DFT results

Compound	Case	Method	Remark	Result
dangling bond on a silicon atom with two Si and one O nearest neighbors, in the vicinity of the SiO$_{2}$/Si(001) interface	1.2 Å into the Si from interface 1, total charge +1, reaction: Si-H → bare Si + H in a nearby bond	DFT-HSE06	one path at one site in one model; this method missed its lab check	reverse barrier 0.47 eV
α-cristobalite SiO$_{2}$(101) with 4.9 single Si-OH groups per nm²	reaction O-Hf(NEt2)3* + H2O + H2O → O-Hf(NEt2)2(OH)* + HNEt2 + H2O (co-reactant's ligand exchange; following O-H* + Hf(NEt2)4 → O-Hf(NEt2)3* + HNEt2; the grafted Hf is bonded to one O and one OH of the surface), 1.63 nm² simulation cell	rev-vdW-DF2//r²SCAN+rVV10	r2SCAN+rVV10 missed its lab check on barriers; a barrierless path may exist; a higher saddle may lie on the way; a lower path may exist; other bonds change too	reverse reaction barrier relative to the adsorbed product state 1.35 eV; energetic span of the reaction path, desorption included (largest rise from any state to a later one) 0.74 eV
bare (0001) surface of β-Si$_{3}$N$_{4}$	reaction Hf(NEtMe)4 → Hf(NEtMe)3* + NEtMe* (dissociative adsorption), 1.50 nm² simulation cell	HSE06-D3(BJ)//r²SCAN+rVV10	r2SCAN+rVV10 missed its lab check on barriers; other bonds change too	reverse barrier 1.05 eV
Si$_{4}$O$_{5}$N$_{2}$ on Si(001)	Si dangling bond (backed by three Si, a model of the Pb1 centre) near the interface, 1.0 Å into the Si from interface 2, total charge 0, reaction: Si-H + H2O → Si-OH + H2	HISS	one path at one site in one model; the bonds that change differ from those named; the products have a lower arrangement; not checked against measurements	reverse barrier 1.31 eV; energy of reaction (final minus initial state) 0.76 eV